| Compound | Symmetry | Case | Theory | Result |
|---|---|---|---|---|
| UPt<sub>2</sub>Sn | P6<sub>3</sub>/mmc | (11-20) slab, slab thickness = 8.3 Å | DFT (PBEsol) | specific surface energy 1.41 J m⁻² |
| PtPdTe<sub>2</sub>Se<sub>2</sub> | Pc | (0 1 0) slab, slab thickness = 6.5 Å | rVV10 | electron affinity (EA) 4.82 eV |